Within B3LYP-D4/C-PCM with no outer waters, HfF4(OH)2²⁻ (aq) (octahedral coordination, spin singlet) is found to have a shortest Hf–F bond length of 2.049 Å, a longest Hf–F bond of 2.059 Å and a bond distance between hafnium and the hydroxyl oxygen of 2.074 Å.